1. Si dangling bond with two C back-bonds and one N back-bond near the nitridated SiO2/4H-SiC(11-20) interface, 0.6 Å into the 4H-SiC from interface 1, total charge 0, reaction: Si-H + NH3 → Si-NH2 + H2: RPBE (remark: one path at one site in one model; not checked against measurements) initial-state energy E_IS referenced to the isolated neutral passivated dangling bond and NH3(g) 1.69 eV, relative energy of the transition structure (zero: neutral passivated defect alone + gaseous NH3) 4.89 eV, relative energy of the final state (zero = neutral passivated site alone + NH3 gas) 0.96 eV
2. a Si dangling bond (backed by three O) near the interface of SiO2 on Si(001) (model 2), 2.6 Å into the amorphous SiO2 from interface 1, total charge 0, reaction: Si-H + NH3 → Si-NH2 + H2: r2SCAN+rVV10 (remark: one path at one site in one model; not checked against measurements) initial-state energy E_IS referenced to the isolated neutral passivated dangling bond and NH3(g) -0.42 eV, relative energy of the transition structure (zero: neutral passivated defect alone + gaseous NH3) 1.74 eV, relative energy of the final state (zero = neutral passivated site alone + NH3 gas) -0.61 eV
3. Si dangling bond (two Si and one O back bonds) near the interface of HfO2 on Si(001) with a SiO2 interlayer, 0.5 Å into the Si from interface 4, the lower (001) face of Si against SiO2, total charge 0, reaction: Si-H + NH3 → Si-NH2 + H2: r2SCAN+rVV10 (remark: one path at one site in one model; not checked against measurements) initial-state energy E_IS referenced to the isolated neutral passivated dangling bond and NH3(g) -1.79 eV, relative energy of the transition structure (zero: neutral passivated defect alone + gaseous NH3) 0.93 eV
4. Si dangling orbital (•Si≡Ge2O) in the near-interface region of HfO2/SiO2 on (001)-oriented Si0.75Ge0.25 strained to the Si lattice, 0.4 Å into the Si0.75Ge0.25 from interface 4, the lower (001) face of Si0.75Ge0.25 against SiO2, total charge 0, reaction: Si-H + NH3 → Si-NH2 + H2: r2SCAN+rVV10 (remark: one path at one site in one model; not checked against measurements) initial-state energy E_IS referenced to the isolated neutral passivated dangling bond and NH3(g) -1.78 eV, relative energy of the transition structure (zero: neutral passivated defect alone + gaseous NH3) 0.98 eV